First-principles data

Q: What does MACE-MPA-0 (machine-learned potential) give for cubic NbTiSrBaO6 (space group F-43m, cubic)?
A: The G_VRH is 88.98 GPa, the E_VRH is 225.7 GPa, the Γ-point frequency of the computational cell's topmost phonon branch is 666.7 1/cm, the excess enthalpy over a mechanical mixture of I4/m Sr2TiNbO6 and I4/m Ba2TiNbO6 is 8.345 meV/atom, the polycrystalline Poisson's ratio ν (Hill average) is 0.268 and the aggregate compressional wave velocity VP is 7.000 km s⁻¹.

Q: What does r²SCAN give for rhombohedral Ge3Si (space group R3m, rhombohedral)?
A: The calculated max. energy gap near EF is 0.633 eV and the calculated occupied-unoccupied gap is 0.633 eV.

Task: estimate the r²SCAN result for Ni2Ge (space group Pnma).
Answer: electronic DOS in a window of about ±0.4 eV centered on the Fermi energy 0.465 states/eV per atom

Q: What does vdW-DF give for a neutral Te-on-Sb antisite defect (TeSb) in a sheet of ScGeSbTe4 (28-atom supercell, referenced to the pure elements) (remark: doubtful: it includes the strain energy of another functional's geometry)?
A: The defect formation enthalpy ΔHf is -0.37 eV.

Q: What does PET-OMat-S (machine-learned potential) give for HfTiV2O8 (space group C222) (remark: doubtful: the cell and its end members may not have kept one structure)?
A: The excess enthalpy over a mechanical mixture of I-4m2 TiVO4 and I-4m2 HfVO4 is 0.278 meV/atom.

Q: What does GGA-PBE give for the (111) facet of fcc Ni (8.0-Å-thick slab)?
A: The electronic DOS in a window of about ±0.2 eV centered on the Fermi energy is 1.642 states/eV per atom, the spin polarization near the Fermi level is -80.10 % and the highest spin moment of any atom is 0.677 Bohr magnetons.

Q: What does GGA-PBEsol give for the (010) facet of monoclinic SrSO3 (space group P21/m, monoclinic) (15.7-Å-thick slab)?
A: The mean nearest-neighbour distance is 1.740 Å, the geometric slab thickness excluding atomic radii is 15.33 Å and the minimum atomic pair distance r_min is 1.515 Å.

Q: What does GGA-PBEsol give for YMn6SnSi3Ge2 (space group P-6m2)?
A: The net magnetic moment μ is 0.86 μ_B/atom.